Calculated properties

1. RuNiAl3 [I4mm], (100) surface, 10.7 Å film: DFT-r2SCAN surface energy 2.5 J/m²
2. α′-Ag3In [Pm-3m], (111) surface, 12.2 Å film: PW91 (remark: doubtful: it includes the strain energy of another functional's geometry) surface energy 0.6 J/m²